First-principles data

1. La-doped monoclinic Hf$_{0.5}$Zr$_{0.5}$O$_2$ (P21/c) with La on 12.5% of cation sites and charge-compensating vacancies on 3.12% of O sites, in-plane lattice fixed to the polar phase's (111) plane at +2% biaxial strain, most stable orientation of this phase, one Hf$_{14}$Zr$_{14}$La$_4$O$_{62}$ special quasirandom structure: DFT (LDA) (remark: not checked against measurements; the polar phase is strongly distorted) ΔE relative to the polar Pca2_1 film 18.1 meV per formula unit
2. O interstitial near the amorphous HfO$_2$/amorphous InGa$_3$Zn$_2$O$_8$ interface, 0.0 Å into the amorphous HfO2 from interface 2, bonded to 2 O at charge +2, bonded to 2 Hf + 1 In + 1 Zn at charge -2, Fermi level at the VBM of amorphous InGa3Zn2O8, against O2 molecules: DFT (r2SCAN) (remark: one site in one model; the defect moves or rebonds away from this site; not checked against measurements) formation energy (q = 0) 0.44 eV
3. Cl substituting for Si at the coincidence interface of C54 TiSi2(001) with N-terminated wurtzite AlN(000-1), one solute atom per 0.79 nm², matched at 4:9 surface cells, rotated by 0.1°, AlN strained by 2.5% and 1.9%, with a the shortest axis and c the longest: DFT (PBEsol) (remark: not checked against measurements; an idealized interface, with no sites tried inside the AlN) solute binding energy at the most stable site relative to a substitutional site in bulk TiSi$_2$, negative if bound -1.23 eV
4. β-Ga$_2$O$_3$ (C2/m), Fe$_{Ga}$–F$_{O}$ center, charge 0, spin 2, on the O site with 3 Ga at a mean 1.91 Å and the Ga site with 6 O at a mean 2.00 Å, about C1 symmetry, nucleus: Ga with 4 O at 1.81 to 1.86 Å, 3.37 Å from the atom with the most spin: hybrid DFT (HSE06) (remark: the isotropic part lacks core polarization) Fermi contact term for ⁶⁹Ga 10.0 MHz, dipolar hyperfine coupling T(⁶⁹Ga) (A∥ = A$_{iso}$ + 2T) 0.70 MHz
5. the reaction SiCl3N(CH3)2* → SiCl2N(CH3)2* + Cl* on Si-terminated HfSi(210) (axes b < c < a): r²SCAN+rVV10//rev-vdW-DF2 (remark: the same calculation in rev-vdW-DF2 missed its lab check) activation energy (E$_a$) relative to the adsorbed reactant state 0.18 eV, energy of the activated complex relative to the reactant in the gas phase -0.82 eV
6. gaseous TiCl3(hfac), name: trichloro(hexafluoroacetylacetonato)titanium: ωB97M-V without VV10//ωB97X-D3(BJ) permanent electric dipole moment 3.23 D
7. amorphous In-Ga-Zn-O (In:Ga:Zn = 1:2:1), Ga atom (bonded to 4 O; 2.52 Å from the defect) at interstitial H (charge +1; as a hydroxyl; nearest metals Ga at 2.5 Å, Ga at 2.5 Å, Zn at 2.9 Å, In at 3.0 Å and In at 3.9 Å): HSE06 on r²SCAN geometries (remark: such values missed their lab check; a learned potential made the glass) ⁷¹Ga NMR quadrupolar coupling parameter C_Q 21.9 MHz
8. the gas-phase protolysis Hf(N(CH3)2)4 + CH3CH(CH3)OH → Hf(CH3CH(CH3)O)(N(CH3)2)3 + HN(CH3)2: transition-state theory with Eckart tunneling on PW6B95-D3(BJ)//ωB97X-D3(BJ) (remark: the same calculation in ωB97M-V missed its lab check on rates; overstated, as the saddle lies below the reactants) log10(k$_∞$/cm³ molecule⁻¹ s⁻¹) at 100 °C -10.9, log10(k$_∞$/cm³ molecule⁻¹ s⁻¹) at 200 °C -12.1, log10(k$_∞$/cm³ molecule⁻¹ s⁻¹) at 300 °C -12.8, log10(k$_∞$/cm³ molecule⁻¹ s⁻¹) at 400 °C -13.3
9. wurtzite-phase ZnO (0001) layer between two grounded O-terminated IrO$_2$ (101) contacts, 8 cation planes thick, rutile IrO2 strained to fit the film, abrupt single-domain model: PBEsol on r²SCAN+rVV10 geometries (remark: not checked against measurements; sensitive to spin; a band edge is near the Fermi level in r2SCAN+rVV10, so carriers may spill into the film) E$_⊥$ in the film (normal to the film plane, negative if opposing P) -3.3 MV/cm
10. monoclinic HfO2 (P21/c), F on O's site next to La on Hf's site, charge -1, spin 1/2, on the O site with 3 Hf at a mean 2.08 Å, about C1 symmetry, nucleus: Hf with 7 O at 2.04 to 2.25 Å, 5.62 Å from the atom with the most spin: hybrid DFT (HSE06) (remark: hardly checked against measurements for such a metal; this charge is never the stable one; the orbital term is left out, and may be large; the isotropic part lacks core polarization) ¹⁷⁷Hf HFC principal value A$_{ii}$ (lowest in magnitude) 16.2 MHz, ¹⁷⁷Hf principal hyperfine coupling constant (middle by magnitude) 17.2 MHz, ¹⁷⁷Hf principal hyperfine coupling constant (largest in magnitude) 17.6 MHz
11. Ta(NMe2)5 adsorbed on bare Pt(111), coverage 0.94 per nm², intact: r²SCAN+rVV10 (remark: partly dissociated, with a bond stretched by over 18%) adsorbate charge state from Bader charge analysis (net charge, electron gain negative) 0.55 e, adsorption-induced work function change -2.38 eV
12. individual Ti adatom at the Cu(111) B-step with triangular microfacets: r²SCAN+rVV10 (remark: this method missed its lab check on barriers) migration barrier on the upper terrace, by hopping 0.020 eV, barrier to adatom hopping along the ascending step edge, on the lower terrace side 0.245 eV, hopping barrier for interlayer transport down the step, measured from the upper-edge site 0.793 eV, additional step-edge barrier for hopping down, taken as descent saddle energy minus terrace saddle energy 0.772 eV, energy barrier for an adatom at the upper step edge to descend by exchange with a step-edge atom 0.212 eV, ΔE$_{ES}$ for the exchange mechanism, E$_{TS}$(descent) − E$_{TS}$(terrace) 0.192 eV
13. (0001) surface of β-Si$_3$N$_4$ with NH$_2$ and NH coverages of 6.0 and 6.0 nm⁻², C atom (in C4H12N2Si; bonded to 3 H and N; one of 4 alike) of the adsorbed product of the step N-SiH(NMe2)2* + H → N-Si(NMe2)2* + H2 (earlier: SiH(NMe2)3 binds at N-H and loses NMe2 as HNMe2), areal coverage of 0.67 per square nanometer: HSE06 ΔSCF on r²SCAN+rVV10 geometries (remark: not checked against measurements; the product may have lower forms) chemical shift ΔE$_b$ of the C 1s core level relative to C with 3 H and one N as bonded neighbours in an isolated HSi(NMe2)3 molecule -1.14 eV
14. geminal-silanol-terminated α-quartz SiO$_2$(0001) (9.7 OH nm⁻²), etch step (*O)SiF3 + SF4(g) → *OSF3 + SiF4(g) (SF4 breaking the last Si-O back bond; once the site has reacted with 1 HF), lateral cell size: 1.44 nm²: transition-state theory on RPBE//r²SCAN+rVV10 (remark: r2SCAN+rVV10 missed its lab check on barriers; the saddle may be that of another motion) log10(r/s⁻¹) for barrier crossing per vacant site from the gas at 1 Torr and 25 °C -34.9, log10(r/s⁻¹) for barrier crossing per vacant site from the gas at 1 Torr and 250 °C -19.7, log10(r/s⁻¹) for barrier crossing per vacant site from the gas at 1 Torr and 600 °C -11.4
15. amorphous In-Ga-Zn-O (In:Ga:Zn = 10:1:1), Zn atom (bonded to 4 O; 3.71 Å from the defect) at an O vacancy (charge 0; the missing O was bonded to 2 In and 1 Ga; nearest metals In at 1.7 Å, Ga at 1.8 Å, In at 2.6 Å, Zn at 3.7 Å and Ga at 3.8 Å): DFT (r2SCAN) (remark: such values missed their lab check; a learned potential made the glass) C_Q(⁶⁷Zn) -24.8 MHz, quadrupolar asymmetry 0.51
16. β-ZrF4(100) with one added ZrF4 unit, reaction Zr(OCH3)2* + 2 F* → ZrF2(OCH3)2(g) at the added Zr atom (originally bonded to 6 F), 1.54 nm² cell: RPBE//r²SCAN+rVV10 (remark: not checked against measurements) energy required for desorption of the etch product -0.03 eV
17. product complex (PC) for the ligand exchange Hf(CH$_3$O)$_4$(g) + GeH$_4$(g) → HfH(CH$_3$O)$_3$(g) + GeH$_3$OCH$_3$(g), multiplicity = 1: ωB97M-V//ωB97X-D3(BJ) (remark: not checked against measurements) enthalpy change from the free reactants at 298 K 75.1 kJ mol⁻¹
18. an intermediate of the gas-phase protolysis W(OH)3Br2 + H2O → W(OH)4Br + HBr, doublet, whose only reacting bonds are the old H-O and the new W-O: PW6B95-D3(BJ)//ωB97X-D3(BJ) (remark: not checked against measurements; strong spin-orbit coupling is left out) enthalpy change from the free reactants at 298 K -10.3 kJ mol⁻¹
19. amorphous In-Ga-Zn-O (In:Ga:Zn = 5:1:6), In atom (bonded to 6 O; 3.90 Å from the defect) at an O vacancy holding one H (charge -1; as H on metal; the missing O was bonded to 1 In and 2 Zn; nearest metals Zn at 1.9 Å, Zn at 2.0 Å, In at 2.4 Å, In at 2.7 Å and Zn at 2.8 Å): DFT (r2SCAN) (remark: not checked against measurements; a learned potential made the glass; metals trap two of the electrons, and in HSE06 such forms are almost never as stable as charge +1; without the cell's charged background, about 0.2 eV higher per unit of positive charge; with the core hole its sign may differ) In 1s binding energy shift in the initial-state approximation, relative to the In mean in the pristine film -0.45 eV, In 1s binding energy shift in the initial-state approximation, relative to the same atom without the defect -0.06 eV
20. amorphous In-Ga-Zn-O (In:Ga:Zn = 4:1:1), O atom (bonded to 3 In and 1 Zn; 2.86 Å from the defect) at an O vacancy with one H 3.5 Å away (charge -1; as H on metal; the missing O was bonded to 2 In and 1 Ga; the metals nearest to the vacant site are In at 1.7 Å, In at 1.8 Å, In at 2.1 Å, In at 3.0 Å and In at 3.6 Å): HSE06 on r²SCAN geometries (remark: such values missed their lab check; a learned potential made the glass; it may ionize in a larger cell; metals trap two of the electrons, and in HSE06 such forms are almost never as stable as charge +1) ¹⁷O NMR quadrupolar coupling parameter C_Q 3.14 MHz
21. the reaction H2* + Br* → HBr* + H* on Mo/Si-terminated tetragonal MoSi2(110): r²SCAN+rVV10//rev-vdW-DF2 (remark: not checked against measurements) reaction energy relative to isolated adsorbed species, without coadsorbate interactions 1.48 eV
22. amorphous Ga-Zn mixed oxide with a molar Ga-to-Zn ratio of 1:5, O atom (bonded to 4 Zn; 3.08 Å from the defect) at interstitial H (charge -1; as H on metal; nearest metals Zn at 1.7 Å, Zn at 1.8 Å, Zn at 2.9 Å, Zn at 3.0 Å and Ga at 3.1 Å): DFT (r2SCAN) (remark: not checked against measurements; a learned potential made the glass; usually not the lowest form at this charge; without the cell's charged background, about 0.2 eV higher per unit of positive charge; with the core hole its sign may differ) O 1s binding energy shift in the initial-state approximation, relative to the O mean in the pristine film -0.28 eV, O 1s binding energy shift in the initial-state approximation, relative to the same atom without the defect 0.07 eV
23. TiSi2 (Cmcm), C49 structure, axes a < c < b, in shear on (001) along [100], other stresses relaxed: DFT (r2SCAN) (remark: not checked against measurements; in r2SCAN an instability sets in before the peak) engineering shear strain at peak shear stress 21 %
24. reaction Hf(cyclo[C(CH2)CHCHCHCH])(MeCp)* → Hf(MeCp)* + cyclo[C(CH2)CHCHCHCH]* on Hf/N-terminated HfN(100): harmonic transition-state theory on optB88-vdW//rev-vdW-DF2 (remark: the same calculation in rev-vdW-DF2 missed its lab check on barriers; the barrier may be far too high, as the path may not begin at the reactant's lowest pose; DFT didn't follow the whole path) log10 of the backward rate constant in site⁻¹ s⁻¹ at 300 °C and unit coverages 6.0